Formula & Symmetry & Case & Method & Remark & Electron band mass [m0] & expt. \\
\hline
Cs2CaZn2S4 & C2/m & +2% uniaxial strain along [010] & MGGAC & - & 0.52 & - \\
Cd2HgZnS4 & Pm & -1.5% biaxial strain in the (001) plane & GLLB-SC & - & 0.15 & - \\
Cd8SeS3Te4 & C2 & in the unit cell of Hg8SeS3Te4 & r²SCAN & - & 0.10 & - \\
C2H6Zn & P21/c & - & r2SCAN+D3(BJ) & - & 0.83 & - \\
α-tetrathiafulvalene (C6H4S4) & P21/c & at 0.5 GPa & r2SCAN+rVV10 & doubtful & 1.24 & - \\
BiScSe3 & P-1 & - & PBEsol & - & 0.92 & - \\
La2MgPbO5 & Immm & in the unit cell of BaMgLa2O5 & r²SCAN & - & 0.47 & - \\
Lu2OS2 & P21/c & at 5 GPa & r²SCAN & - & 1.61 & - \\
SbPbF7 & P-1 & - & LDA & - & 1.14 & - \\
CHF3 & P63 & at 8 GPa & TASK & doubtful & 4.56 & - \\
C5H6N2O5 & P-1 & at 3 GPa & LDA & - & 3.00 & - \\
HgMg3TeSe3 & Imm2 & - & PBEsol & - & 0.14 & - \\
Cu2BiLaO4 & P-3m1 & - & GAM & - & 0.96 & - \\
4H-SiC & P6_3mc & - & HSE06 & - & 0.34 & electron mass = 0.36 m_e (4H, 300 K) \\
Zn2Cd5Te7 & R3m & - & LDA & - & 0.05 & - \\
BaAg2HfSe4 & I222 & - & LDA & doubtful & 0.50 & - \\
6H-ZnS & P6_3mc & under uniaxial strain of +3% in the [11-20] direction & PBEsol & - & 0.17 & unstrained ZnS (phase not stated): electron mass = 0.28 m_e (at Γ) \\
C4H4Cl2 & P-1 & pressure: 6 GPa & HSE06+D3 & - & 0.72 & - \\
ZnPbSSe & P6_3mc & - & TASK & - & 1.35 & - \\
InAlPAs & P3m1 & - & HLE17 & - & 0.11 & - \\
Cd4GeSiO8 & P2/m & - & r²SCAN & - & 0.20 & - \\
BiCuSeTe & R-3m & - & rSCAN & - & 0.12 & - \\
Zn3MgTe4 & P-4m2 & - & TASK & - & 0.18 & - \\
CsPH & C2/m & - & HSE06 & - & 0.86 & - \\